Calculated properties

- CaMgPtGa intermetallic (#36): DFT (r2SCAN) plasma frequency 4.39 eV, rms electron group velocity at EF 6.27 ×10⁵ m/s, ρ0 × λ 17.1 ×10⁻¹⁶ Ω m², minimum unscreened plasma frequency 2.31 eV, plasma frequency along the direction where it is highest 5.16 eV, electrical resistivity times electron mean free path (ρ·λ) for transport along the best axis 11.6 ×10⁻¹⁶ Ω m²
- Nb5Sr10O14N5 (#12): DFT (r2SCAN) plasma frequency 1.78 eV, rms electron group velocity at EF 5.60 ×10⁵ m/s, ρ0 × λ 91.9 ×10⁻¹⁶ Ω m², minimum unscreened plasma frequency 0.03 eV, plasma frequency along the direction where it is highest 2.71 eV, electrical resistivity times electron mean free path (ρ·λ) for transport along the best axis 43.1 ×10⁻¹⁶ Ω m²
- ZnGa8 (I4/mmm): DFT (r2SCAN) plasma frequency 10.45 eV, rms electron group velocity at EF 14.8 ×10⁵ m/s, ρ0 × λ 7.07 ×10⁻¹⁶ Ω m², minimum unscreened plasma frequency 10.44 eV, plasma frequency along the direction where it is highest 10.45 eV, electrical resistivity times electron mean free path (ρ·λ) for transport along the best axis 7.06 ×10⁻¹⁶ Ω m²
- titanium copper carbide (Ti3CuC) (#221): DFT (r2SCAN) plasma frequency 2.87 eV, rms electron group velocity at EF 3.18 ×10⁵ m/s, ρ0 × λ 20.0 ×10⁻¹⁶ Ω m²
- yttrium indium boride (Y3InB) (#221): DFT (r2SCAN) plasma frequency 2.91 eV, rms electron group velocity at EF 2.94 ×10⁵ m/s, ρ0 × λ 18.5 ×10⁻¹⁶ Ω m²
- praseodymium platinum boride (PrPt3B) (#99): DFT (r2SCAN) plasma frequency 3.74 eV, rms electron group velocity at EF 8.67 ×10⁵ m/s, ρ0 × λ 30.8 ×10⁻¹⁶ Ω m², minimum unscreened plasma frequency 3.71 eV, plasma frequency along the direction where it is highest 3.78 eV, electrical resistivity times electron mean free path (ρ·λ) for transport along the best axis 29.5 ×10⁻¹⁶ Ω m²
- Ti3C2N (#71): DFT (r2SCAN) plasma frequency 5.35 eV, rms electron group velocity at EF 6.59 ×10⁵ m/s, ρ0 × λ 11.6 ×10⁻¹⁶ Ω m², minimum unscreened plasma frequency 5.09 eV, plasma frequency along the direction where it is highest 5.68 eV, electrical resistivity times electron mean free path (ρ·λ) for transport along the best axis 10.7 ×10⁻¹⁶ Ω m²
- Sc3Cu4Sn2Si2 (Immm): DFT (r2SCAN) plasma frequency 3.08 eV, rms electron group velocity at EF 5.73 ×10⁵ m/s, ρ0 × λ 31.2 ×10⁻¹⁶ Ω m², minimum unscreened plasma frequency 2.36 eV, plasma frequency along the direction where it is highest 3.48 eV, electrical resistivity times electron mean free path (ρ·λ) for transport along the best axis 26.1 ×10⁻¹⁶ Ω m²
- zirconium tantalum niobium boride (ZrTa2NbB4) (#25): DFT (r2SCAN) plasma frequency 3.78 eV, rms electron group velocity at EF 5.29 ×10⁵ m/s, ρ0 × λ 19.6 ×10⁻¹⁶ Ω m², minimum unscreened plasma frequency 2.93 eV, plasma frequency along the direction where it is highest 4.65 eV, electrical resistivity times electron mean free path (ρ·λ) for transport along the best axis 13.6 ×10⁻¹⁶ Ω m²
- Sc3Sb2O2 (#12): DFT (r2SCAN) plasma frequency 3.11 eV, rms electron group velocity at EF 7.03 ×10⁵ m/s, ρ0 × λ 36.5 ×10⁻¹⁶ Ω m², minimum unscreened plasma frequency 0.43 eV, plasma frequency along the direction where it is highest 5.33 eV, electrical resistivity times electron mean free path (ρ·λ) for transport along the best axis 12.5 ×10⁻¹⁶ Ω m²
- BaAuGa (P213): DFT (r2SCAN) plasma frequency 1.95 eV, rms electron group velocity at EF 4.30 ×10⁵ m/s, ρ0 × λ 57.8 ×10⁻¹⁶ Ω m²
- Y2PdGa6 intermetallic (#164): DFT (r2SCAN) plasma frequency 4.22 eV, rms electron group velocity at EF 5.83 ×10⁵ m/s, ρ0 × λ 17.4 ×10⁻¹⁶ Ω m², minimum unscreened plasma frequency 3.83 eV, plasma frequency along the direction where it is highest 4.40 eV, electrical resistivity times electron mean free path (ρ·λ) for transport along the best axis 16.9 ×10⁻¹⁶ Ω m²
- La3PdAg3 (Imm2): DFT (r2SCAN) plasma frequency 3.18 eV, rms electron group velocity at EF 3.44 ×10⁵ m/s, ρ0 × λ 18.0 ×10⁻¹⁶ Ω m², minimum unscreened plasma frequency 2.93 eV, plasma frequency along the direction where it is highest 3.56 eV, electrical resistivity times electron mean free path (ρ·λ) for transport along the best axis 14.5 ×10⁻¹⁶ Ω m²
- Sr3HgIn intermetallic (#63): DFT (r2SCAN) plasma frequency 2.67 eV, rms electron group velocity at EF 3.98 ×10⁵ m/s, ρ0 × λ 30.1 ×10⁻¹⁶ Ω m², minimum unscreened plasma frequency 2.52 eV, plasma frequency along the direction where it is highest 2.86 eV, electrical resistivity times electron mean free path (ρ·λ) for transport along the best axis 28.5 ×10⁻¹⁶ Ω m²
- RbAgMn2Br8 (P-3): r²SCAN+U+rVV10 plasma frequency 0.51 eV, rms electron group velocity at EF 1.42 ×10⁵ m/s, ρ0 × λ 307 ×10⁻¹⁶ Ω m², minimum unscreened plasma frequency 0.48 eV, plasma frequency along the direction where it is highest 0.56 eV, electrical resistivity times electron mean free path (ρ·λ) for transport along the best axis 306 ×10⁻¹⁶ Ω m²
- yttrium hafnium nitride (YHf5N6) (#12): DFT (r2SCAN) plasma frequency 7.19 eV, rms electron group velocity at EF 9.20 ×10⁵ m/s, ρ0 × λ 9.23 ×10⁻¹⁶ Ω m², minimum unscreened plasma frequency 6.93 eV, plasma frequency along the direction where it is highest 7.61 eV, electrical resistivity times electron mean free path (ρ·λ) for transport along the best axis 8.40 ×10⁻¹⁶ Ω m²
- Tm3Pt2Ga9 (Immm): DFT (r2SCAN) plasma frequency 4.14 eV, rms electron group velocity at EF 6.57 ×10⁵ m/s, ρ0 × λ 20.3 ×10⁻¹⁶ Ω m², minimum unscreened plasma frequency 2.88 eV, plasma frequency along the direction where it is highest 4.71 eV, electrical resistivity times electron mean free path (ρ·λ) for transport along the best axis 15.5 ×10⁻¹⁶ Ω m²
- MnRh5Pd2 intermetallic (#139): DFT (r2SCAN) plasma frequency 4.47 eV, rms electron group velocity at EF 2.83 ×10⁵ m/s, ρ0 × λ 7.88 ×10⁻¹⁶ Ω m², minimum unscreened plasma frequency 3.54 eV, plasma frequency along the direction where it is highest 4.87 eV, electrical resistivity times electron mean free path (ρ·λ) for transport along the best axis 6.92 ×10⁻¹⁶ Ω m²
- PdCu5Y2Ba4O14 (#69): r²SCAN+U plasma frequency 1.16 eV, rms electron group velocity at EF 2.08 ×10⁵ m/s, ρ0 × λ 95.1 ×10⁻¹⁶ Ω m², minimum unscreened plasma frequency 0.22 eV, plasma frequency along the direction where it is highest 1.79 eV, electrical resistivity times electron mean free path (ρ·λ) for transport along the best axis 48.3 ×10⁻¹⁶ Ω m²
- Sr2InGe2 (P4/mbm): DFT (r2SCAN) plasma frequency 3.27 eV, rms electron group velocity at EF 5.21 ×10⁵ m/s, ρ0 × λ 26.1 ×10⁻¹⁶ Ω m², minimum unscreened plasma frequency 2.73 eV, plasma frequency along the direction where it is highest 3.51 eV, electrical resistivity times electron mean free path (ρ·λ) for transport along the best axis 25.2 ×10⁻¹⁶ Ω m²
- Sr3Mg2Al7 intermetallic (#166): DFT (r2SCAN) plasma frequency 4.65 eV, rms electron group velocity at EF 7.17 ×10⁵ m/s, ρ0 × λ 17.0 ×10⁻¹⁶ Ω m², minimum unscreened plasma frequency 3.87 eV, plasma frequency along the direction where it is highest 5.00 eV, electrical resistivity times electron mean free path (ρ·λ) for transport along the best axis 14.7 ×10⁻¹⁶ Ω m²
- La5Si2Sb2 (Cmce): r²SCAN+rVV10 plasma frequency 1.57 eV, rms electron group velocity at EF 2.12 ×10⁵ m/s, ρ0 × λ 46.3 ×10⁻¹⁶ Ω m², minimum unscreened plasma frequency 1.38 eV, plasma frequency along the direction where it is highest 1.82 eV, electrical resistivity times electron mean free path (ρ·λ) for transport along the best axis 34.3 ×10⁻¹⁶ Ω m²
- strontium gold germanide (SrAu11Ge) (#12): DFT (r2SCAN) plasma frequency 4.59 eV, rms electron group velocity at EF 7.44 ×10⁵ m/s, ρ0 × λ 18.4 ×10⁻¹⁶ Ω m², minimum unscreened plasma frequency 4.28 eV, plasma frequency along the direction where it is highest 5.02 eV, electrical resistivity times electron mean free path (ρ·λ) for transport along the best axis 16.1 ×10⁻¹⁶ Ω m²
- CrRh3Ga2 intermetallic (#65): DFT (r2SCAN) plasma frequency 2.57 eV, rms electron group velocity at EF 2.31 ×10⁵ m/s, ρ0 × λ 19.6 ×10⁻¹⁶ Ω m², minimum unscreened plasma frequency 2.15 eV, plasma frequency along the direction where it is highest 3.05 eV, electrical resistivity times electron mean free path (ρ·λ) for transport along the best axis 14.2 ×10⁻¹⁶ Ω m²
- ScTiAl6 intermetallic (#187): DFT (r2SCAN) plasma frequency 3.74 eV, rms electron group velocity at EF 4.97 ×10⁵ m/s, ρ0 × λ 18.2 ×10⁻¹⁶ Ω m², minimum unscreened plasma frequency 3.18 eV, plasma frequency along the direction where it is highest 3.99 eV, electrical resistivity times electron mean free path (ρ·λ) for transport along the best axis 16.4 ×10⁻¹⁶ Ω m²
- rhodium iridium sulfide (Rh2Ir3S8) (#12): DFT (r2SCAN) plasma frequency 1.58 eV, rms electron group velocity at EF 1.84 ×10⁵ m/s, ρ0 × λ 39.3 ×10⁻¹⁶ Ω m², minimum unscreened plasma frequency 1.16 eV, plasma frequency along the direction where it is highest 1.81 eV, electrical resistivity times electron mean free path (ρ·λ) for transport along the best axis 30.2 ×10⁻¹⁶ Ω m²
- La2Au2Sn intermetallic (#71): DFT (r2SCAN) plasma frequency 3.78 eV, rms electron group velocity at EF 4.32 ×10⁵ m/s, ρ0 × λ 16.5 ×10⁻¹⁶ Ω m², minimum unscreened plasma frequency 3.37 eV, plasma frequency along the direction where it is highest 4.05 eV, electrical resistivity times electron mean free path (ρ·λ) for transport along the best axis 13.3 ×10⁻¹⁶ Ω m²
- Y2Zn4Ga3Al intermetallic (#115): DFT (r2SCAN) plasma frequency 4.70 eV, rms electron group velocity at EF 8.05 ×10⁵ m/s, ρ0 × λ 19.2 ×10⁻¹⁶ Ω m², minimum unscreened plasma frequency 3.78 eV, plasma frequency along the direction where it is highest 5.10 eV, electrical resistivity times electron mean free path (ρ·λ) for transport along the best axis 17.3 ×10⁻¹⁶ Ω m²
- TiNiCuGa intermetallic (#216): DFT (r2SCAN) plasma frequency 3.22 eV, rms electron group velocity at EF 3.52 ×10⁵ m/s, ρ0 × λ 17.0 ×10⁻¹⁶ Ω m²
- hafnium copper silicide (Hf3Cu4Si4) (#71): DFT (r2SCAN) plasma frequency 3.67 eV, rms electron group velocity at EF 4.35 ×10⁵ m/s, ρ0 × λ 17.6 ×10⁻¹⁶ Ω m², minimum unscreened plasma frequency 3.32 eV, plasma frequency along the direction where it is highest 4.20 eV, electrical resistivity times electron mean free path (ρ·λ) for transport along the best axis 13.4 ×10⁻¹⁶ Ω m²
- lanthanum technetium platinum silicide (La2TcPt3Si4) (#115): DFT (r2SCAN) plasma frequency 3.40 eV, rms electron group velocity at EF 4.94 ×10⁵ m/s, ρ0 × λ 22.5 ×10⁻¹⁶ Ω m², minimum unscreened plasma frequency 1.78 eV, plasma frequency along the direction where it is highest 3.97 eV, electrical resistivity times electron mean free path (ρ·λ) for transport along the best axis 16.9 ×10⁻¹⁶ Ω m²
- tantalum vanadium carbide (TaV5C3) (#12): DFT (r2SCAN) plasma frequency 3.55 eV, rms electron group velocity at EF 2.94 ×10⁵ m/s, ρ0 × λ 12.0 ×10⁻¹⁶ Ω m², minimum unscreened plasma frequency 3.26 eV, plasma frequency along the direction where it is highest 3.85 eV, electrical resistivity times electron mean free path (ρ·λ) for transport along the best axis 10.6 ×10⁻¹⁶ Ω m²